Simulation summary

hafnon (HfSiO4), F–Ti complex (F_O–Ti_Hf), charge +1, atom: Hf with 7 O at 2.04 to 2.33 Å and 1 F at 2.22 Å, 2.2 Å from the defect / PBEsol ΔSCF on r²SCAN geometries (remark: such values missed their lab check, which had only other elements; the frozen core may make Hf's shifts 10 to 20% too large) / Hf 4f XPS chemical shift relative to the defect-free host 0.53 eV